Simulation summary

| Compound | Space group | System | Method | Remark | Result |
|---|---|---|---|---|---|
| Mo3RuIrPt | Amm2 | under uniaxial strain of +2.4% in the [001] direction | DFT (LDA) | - | mean density of states in a window of roughly ±0.4 eV centred on EF 0.810 states/eV per atom |
| C5H6N2O4 | P-1 | ε_biax = +3% in the (010) plane | DD-RSH-CAM | - | calculated VBM–CBM gap 7.74 eV |
| Ba2ScBiNb2O9 | Cmmm | - | DFT-PBEsol | - | cell volume per atom 13.6 Å³/atom |
| NaCaTlSn | F-43m | - | DFT-PBEsol | - | isotropic aggregate VP 3.309 km s⁻¹; polycrystalline shear wave velocity 2.015 km s⁻¹; θD from the mean sound velocity 221.2 K |
| La2NiO4 | I4/mmm | - | DFT-HSE06 | not the ground state | net magnetic moment μ 0.29 μB per atom |
| Pt2IrNiSi4 | Pm | - | MACE-MPA-0 (machine-learned potential) | - | Voigt–Reuss–Hill shear modulus 82.21 GPa; Young's modulus E in the Hill approximation 215.6 GPa; Poisson's ratio νH in the Hill approximation 0.311; isotropic aggregate VP 5.240 km s⁻¹; polycrystalline shear wave velocity 2.744 km s⁻¹; θD from the mean sound velocity 376.3 K |
| SbS2H | R3m | - | rVV10 | - | E_form 0.35 eV per atom |
| Ag2HgSiSe3Te | Cm | - | PET-MAD-S 1.6 (machine-learned potential) | - | cell volume per atom 27.1 Å³/atom |
| Ti3MoRu3Co | P4mm | - | DFT-r2SCAN | doubtful | cell volume per atom 14.2 Å³/atom |
| CoPtRu2Al4 | P4mm | - | DFT-PBEsol | - | ρ_calc 9.018 g/cm^3; average nearest-neighbor distance ⟨dNN⟩ 2.528 Å; lattice constant a 2.979 Å; lattice parameter c 11.70 Å; avg. NN distance at the Ru site (8 neighbors) 2.555 Å |
| Al2SeSCl2 | Pm | under uniaxial strain of +1.2% in the [010] direction | rev-vdW-DF2 | - | cell volume per atom 24.8 Å³/atom |
| L10 CoNi | - | initial space group Cmmm | PET-OMat-S (machine-learned potential) | - | energy per atom referenced to the P4/mmm structure 0.22 meV atom⁻¹ |